Calculated properties

## rhombohedral Pt₃CuAl₃ (R3m)
SevenNet-0 (machine-learned potential) results
lowest Γ-point phonon frequency excluding acoustic modes (imaginary reported as negative): 30.85 cm-1